DFT results

At the PBEsol ΔSCF on r2SCAN+rVV10 geometries level, a C atom (bonded to H, 2 C and Ir, and to Ir of the surface) of intact adsorbed (1,3-cyclohexadiene)(methylcyclopentadienyl)iridium on (2×2) phase of fcc-site O on Ir(111) at 1/4 ML coverage (surface coverage 0.98 nm⁻²) (remark: not checked against measurements) shows a core-level C 1s binding-energy shift (relative to C bonded to H, 2 C and Ir in gaseous Ir(MeCp)(chd), 1.43, 1.44 and 2.19 Å from its heavy neighbours, after adding the adsorbate-free surface's work function) of 0.69 eV.

According to PBEsol ΔSCF on r2SCAN+rVV10 geometries, a C atom (bonded to 3 C and Ru; one of 2 alike) of intact adsorbed tricarbonyl(2,3-dimethylbutadiene)ruthenium on clean TiN(100) slab (surface coverage 0.86 nm⁻²) (remark: not checked against measurements; a charge-transfer final state, so the main line may lie higher) has a core-level C 1s binding-energy shift (relative to C bonded to 3 C and Ru in gaseous Ru(dmbd)(CO)3, after adding the adsorbate-free surface's work function) of -2.76 eV.

According to r2SCAN ΔSCF, the Bi-C pair (Bi_Si–C_Si) in Si-I (charge -1, atom: C with 3 Si at 1.88 to 1.90 Å, part of the defect) (remark: such values missed their lab check; one k-point can split like atoms by about 0.3 eV) has a core-level C 1s binding-energy shift (relative to C on Si's site at charge 0) of -1.97 eV, an initial-state part of the C 1s shift (relative to C on Si's site at charge 0) of -1.60 eV and a final-state (screening) part of the C 1s shift (relative to C on Si's site at charge 0) of -0.37 eV.

At the PBEsol ΔSCF on r2SCAN+rVV10 geometries level, a C atom (bonded to 3 H and In) of intact adsorbed InMe3 on clean AlN(10-10) slab (surface coverage 1.08 nm⁻²) (remark: not checked against measurements; partly dissociated, with a bond stretched by over 18%; at best metastable, as a reacted form is lower) shows a core-level C 1s binding-energy shift (relative to C bonded to 3 H and In in gaseous InMe3) of -0.22 eV.

According to PBEsol ΔSCF on r2SCAN+rVV10 geometries, a C atom (in C6H14NSi; bonded to 2 H, N and C; one of 2 alike) of the adsorbed product of the step O-H* + SiMe3(NC4H8) → O-SiMe2(NC4H8)* + CH4 on α-cristobalite SiO2(101) slab with single (Q3) silanols at a coverage of 4.9 nm⁻² (surface coverage 0.61 nm⁻²) (remark: not checked against measurements; the product may have lower forms) has a core-level C 1s binding-energy shift (relative to C bonded to 2 H, N and C in gaseous SiMe3(NC4H8)) of 0.05 eV.

According to PBEsol ΔSCF on r2SCAN+rVV10 geometries, a C atom (in C4H12N2Sn; bonded to 3 H and N; one of 4 alike) of reacted Sn(NMe2)4 (split into C4H12N2Sn (on W) and 2 × C2H6N (on W)) on clean W(110) (surface coverage 0.88 nm⁻²) (remark: not checked against measurements; other products may be lower; the hole is probably overscreened in this small cell; a charge-transfer final state, so the main line may lie higher) has a core-level C 1s binding-energy shift (relative to C bonded to 3 H and N in gaseous Sn(NMe2)4, after adding the adsorbate-free surface's work function) of 0.05 eV.

At the PBEsol ΔSCF on r2SCAN+rVV10 geometries level, a C atom (bonded to 3 F and C; C-F 1.32 to 1.36 Å, C-C 1.55 Å) of intact adsorbed hexafluoroacetylacetone (enol) on β-Si3N4(0001) surface with 6.0 NH2 and 6.0 NH groups per nm² (surface coverage 0.67 nm⁻²) (remark: not checked against measurements; at best metastable, as a reacted form is lower; less sure, as electrons probably drifted into a level that the hole pulls down) shows a core-level C 1s binding-energy shift (relative to C bonded to 3 F and C in gaseous Hhfac, 1.34, 1.34, 1.34 and 1.52 Å from its heavy neighbours) of -3.20 eV.

According to PBEsol ΔSCF on r2SCAN+rVV10 geometries, a C atom (bonded to 2 H, and to 3 Ru of the surface) of intact adsorbed CH2 on O-precovered Ru(0001) (0.25 ML, hcp sites, 2×2) (surface coverage 0.99 nm⁻²) (remark: not checked against measurements) has a core-level C 1s binding-energy shift (relative to C bonded to 4 H in gaseous CH4, after adding the adsorbate-free surface's work function) of -1.83 eV.

At the r2SCAN ΔSCF level, the S-H pair (S_C–H_i) in diamond (C) (charge +1, atom: C with 3 C at 1.51 to 1.56 Å and 1 S at 1.71 Å, 1.7 Å from the defect) (remark: such values missed their lab check) shows a core-level C 1s binding-energy shift (relative to the perfect crystal) of 0.97 eV, an initial-state part of the C 1s shift (relative to the perfect crystal) of 1.22 eV and a final-state (screening) part of the C 1s shift (relative to the perfect crystal) of -0.25 eV.

At the r2SCAN ΔSCF on r2SCAN+rVV10 geometries level, a C atom (bonded to H and 2 C, and to Ta of the surface; C-C 1.37 to 1.49 Å, C-surface Ta 2.78 Å; one of 2 alike) of intact adsorbed pyridine on clean cubic TaN(100) in a distorted geometry (surface coverage 0.65 nm⁻²) (remark: not checked against measurements; the thin slab distorts; the surface is metastable, as it has a lower form; the slab is probably too thin, so it may be 0.4 eV off) shows a core-level C 1s binding-energy shift (relative to C bonded to H and 2 C in gaseous pyridine, 1.39 and 1.39 Å from its heavy neighbours, after adding the adsorbate-free surface's work function) of -2.82 eV, an initial-state part of the C 1s shift (relative to C bonded to H and 2 C in gaseous pyridine, 1.39 and 1.39 Å from its heavy neighbours, after adding the adsorbate-free surface's work function) of 0.07 eV and a final-state (screening) part of the C 1s shift (relative to C bonded to H and 2 C in gaseous pyridine, 1.39 and 1.39 Å from its heavy neighbours, after adding the adsorbate-free surface's work function) of -2.89 eV.

At the r2SCAN ΔSCF on r2SCAN+rVV10 geometries level, a C atom (in C10H10Ru; bonded to H and 2 C, and to Si of the surface) of reacted RuCp2 (rearranged) on clean (010) face of orthorhombic NiSi (Pnma, shortest axis b) (surface coverage 0.89 nm⁻²) (remark: not checked against measurements; the thin slab distorts; the surface is metastable, as it has a lower form; other products may be lower) shows a core-level C 1s binding-energy shift (relative to C bonded to H, 2 C and Ru in gaseous RuCp2, after adding the adsorbate-free surface's work function) of -0.90 eV, an initial-state part of the C 1s shift (relative to C bonded to H, 2 C and Ru in gaseous RuCp2, after adding the adsorbate-free surface's work function) of 1.16 eV and a final-state (screening) part of the C 1s shift (relative to C bonded to H, 2 C and Ru in gaseous RuCp2, after adding the adsorbate-free surface's work function) of -2.06 eV.

At the r2SCAN ΔSCF on r2SCAN+rVV10 geometries level, a C atom (bonded to H and 2 C; one of 5 alike) of intact adsorbed benzaldehyde on amorphous HfO2 with 6.7 OH groups/nm² (surface coverage 0.84 nm⁻²) (remark: not checked against measurements; one small patch, and a learned potential made the glass; less sure, as electrons probably drifted into a level that the hole pulls down) shows a core-level C 1s binding-energy shift (relative to C bonded to H and 2 C in gaseous benzaldehyde, 1.38 and 1.40 Å from its heavy neighbours) of -0.63 eV and a final-state (screening) part of the C 1s shift (relative to C bonded to H and 2 C in gaseous benzaldehyde, 1.38 and 1.40 Å from its heavy neighbours) of -1.13 eV.

At the r2SCAN ΔSCF on r2SCAN+rVV10 geometries level, a C atom (in C10H10Co2O4; bonded to O and Co, and to 3 Rh of the surface) of reacted dicobalt hexacarbonyl tert-butylacetylene (split into C10H10Co2O4 (on Rh) and 2 × CO (on Rh)) on clean Rh(111) (surface coverage 1.01 nm⁻²) (remark: not checked against measurements; other products may be lower) shows a core-level C 1s binding-energy shift (relative to C bonded to O and Co in gaseous CCTBA, after adding the adsorbate-free surface's work function) of -2.78 eV, an initial-state part of the C 1s shift (relative to C bonded to O and Co in gaseous CCTBA, after adding the adsorbate-free surface's work function) of 0.19 eV and a final-state (screening) part of the C 1s shift (relative to C bonded to O and Co in gaseous CCTBA, after adding the adsorbate-free surface's work function) of -2.97 eV.

According to r2SCAN ΔSCF on r2SCAN+rVV10 geometries, a C atom (bonded to 3 H and N; one of 2 alike) of intact adsorbed HNMe2 on clean NiAl(110) slab (surface coverage 1.08 nm⁻²) (remark: not checked against measurements; the hole is probably overscreened in this small cell) has a core-level C 1s binding-energy shift (relative to C bonded to 3 H and N in gaseous HNMe2, after adding the adsorbate-free surface's work function) of -0.50 eV and a final-state (screening) part of the C 1s shift (relative to C bonded to 3 H and N in gaseous HNMe2, after adding the adsorbate-free surface's work function) of -2.22 eV.

At the r2SCAN ΔSCF on r2SCAN+rVV10 geometries level, a C atom (in C2H6Ga; bonded to 3 H and Ga; one of 2 alike) of the adsorbed product of the step O-H* + GaMe3 → O-GaMe2* + CH4 on hydroxylated wurtzite ZnO(0001), with 5.6 bridging OH per nm² (coverage 0.92 per nm²) (remark: not checked against measurements; the slab has an unscreened polarization field; the product may have lower forms) shows a core-level C 1s binding-energy shift (relative to C bonded to 3 H and Ga in gaseous GaMe3) of -2.59 eV, an initial-state part of the C 1s shift (relative to C bonded to 3 H and Ga in gaseous GaMe3) of -1.55 eV and a final-state (screening) part of the C 1s shift (relative to C bonded to 3 H and Ga in gaseous GaMe3) of -1.04 eV.

At the PBEsol ΔSCF on r2SCAN+rVV10 geometries level, a C atom (in C4H9S; bonded to 2 H and 2 C; the higher in binding energy of 2 such) of reacted BuSH (split into C4H9S (on Mo) and H (on Mo)) on bare Mo(110) (coverage 0.89 per nm²) (remark: not checked against measurements; other products may be lower) shows a core-level C 1s binding-energy shift (relative to C bonded to 2 H and 2 C in gaseous BuSH, 1.52 and 1.53 Å from its heavy neighbours, after adding the adsorbate-free surface's work function) of -0.96 eV.

At the r2SCAN ΔSCF on r2SCAN+rVV10 geometries level, a C atom (bonded to 3 H and Al; one of 2 alike) of intact adsorbed AlMe3 on clean MgO(100) slab (surface coverage 0.71 nm⁻²) (remark: not checked against measurements) shows a core-level C 1s binding-energy shift (relative to C bonded to 3 H and Al in gaseous AlMe3) of -1.65 eV, an initial-state part of the C 1s shift (relative to C bonded to 3 H and Al in gaseous AlMe3) of -0.62 eV and a final-state (screening) part of the C 1s shift (relative to C bonded to 3 H and Al in gaseous AlMe3) of -1.03 eV.

At the r2SCAN ΔSCF on r2SCAN+rVV10 geometries level, a C atom (in C3H9Si; bonded to 3 H and Si; one of 3 alike) of reacted SiMe3Cl (split into C3H9Si (on O) and Cl (on In)) on bare (111) slab of bixbyite-phase In2O3 (surface coverage 0.56 nm⁻²) (remark: not checked against measurements; other products may be lower) shows a core-level C 1s binding-energy shift (relative to C bonded to 3 H and Si in gaseous SiMe3Cl) of -1.40 eV, an initial-state part of the C 1s shift (relative to C bonded to 3 H and Si in gaseous SiMe3Cl) of -0.33 eV and a final-state (screening) part of the C 1s shift (relative to C bonded to 3 H and Si in gaseous SiMe3Cl) of -1.07 eV.

At the r2SCAN ΔSCF on r2SCAN+rVV10 geometries level, a C atom (in CH3; bonded to 3 H, and to Al of the surface) of reacted GaMe3 (split into C2H6Ga (on Al) and CH3 (on Al)) on clean Al(111) (surface coverage 0.91 nm⁻²) (remark: not checked against measurements; other products may be lower) shows a core-level C 1s binding-energy shift (relative to C bonded to 3 H and Ga in gaseous GaMe3, after adding the adsorbate-free surface's work function) of -2.45 eV, an initial-state part of the C 1s shift (relative to C bonded to 3 H and Ga in gaseous GaMe3, after adding the adsorbate-free surface's work function) of -0.04 eV and a final-state (screening) part of the C 1s shift (relative to C bonded to 3 H and Ga in gaseous GaMe3, after adding the adsorbate-free surface's work function) of -2.41 eV.

According to HSE06 ΔSCF on r2SCAN+rVV10 geometries, a C atom (bonded to 3 H and C) of intact adsorbed EtSH on bare α-Al2O3(0001) (coverage 0.73 per nm²) (remark: not checked against measurements) has a core-level C 1s binding-energy shift (relative to C bonded to 3 H and C in gaseous EtSH) of -0.34 eV.

At the PBEsol ΔSCF on r2SCAN+rVV10 geometries level, a C atom (bonded to 2 C and N) of intact adsorbed aniline on clean RuAl(110) slab (surface coverage 1.00 nm⁻²) (remark: not checked against measurements) shows a core-level C 1s binding-energy shift (relative to C bonded to N and 2 C in gaseous aniline, after adding the adsorbate-free surface's work function) of -1.21 eV.

At the HSE06 ΔSCF on r2SCAN geometries level, the P-N pair (P_Si–N_i) in 4H-SiC in #186 (4H polytype, charge 0, on the Si site with 4 C at 1.89 to 1.90 Å, atom: C with 1 N at 1.42 Å and 3 Si at 1.84 to 1.85 Å, 1.4 Å from the defect) (remark: such values missed their lab check) shows a core-level C 1s binding-energy shift (relative to the same site in the perfect crystal) of 0.31 eV and a core-level C 1s binding-energy shift (relative to the mean over C's sites in the perfect crystal) of 0.34 eV.

At the PBEsol ΔSCF on r2SCAN+rVV10 geometries level, a C atom (bonded to 3 F, and to Si of the surface) of intact adsorbed CF3 on pristine CoSi2(111) terminated by a complete Si–Co–Si triple layer (surface coverage 0.91 nm⁻²) (remark: not checked against measurements; at best metastable, as a reacted form is lower) shows a core-level C 1s binding-energy shift (relative to C bonded to 4 H in gaseous CH4, after adding the adsorbate-free surface's work function) of 4.07 eV.

At the PBEsol ΔSCF on HSE06 geometries level, a C atom (bonded to 1 F at 1.43 Å and 3 Si at 1.89 to 1.91 Å; bonded to the added F; 0.7 Å into the 4H-SiC from the interface at the C face (000-1) of 4H-SiC) at a C dangling bond (backed by three Si) with added F (charge 0; at the interface at the C face (000-1) of 4H-SiC) in a stack of model 3 of a 4H-SiC slab with SiO2-covered polar surfaces (remark: atoms' shifts narrowly missed their lab check; one small model of the interface) shows a core-level C 1s binding-energy shift (relative to the same atom without the defect) of 1.71 eV, an initial-state part of the C 1s shift (relative to the same atom without the defect) of 1.75 eV and a final-state (screening) part of the C 1s shift (relative to the same atom without the defect) of -0.04 eV.